Computed values

monoclinic Cl4 Cs2 Hg1 (P21), (010) biaxial strain, ε = -1.6% / PBEsol+D3(BJ) (remark: doubtful: it relaxed to a cell whose proportions differ from the given one's by over 8%) / hole mass (harmonic mean over directions): 0.916 m_e / energy relative to the unstrained cell: 2.029 meV/atom / mean in-plane stress, positive in tension: -0.686 GPa
tetragonal Cs2 O12 Sr1 V4 (P4/mmm) / DFT-PBEsol / hole mass (harmonic mean over directions): 2.703 m_e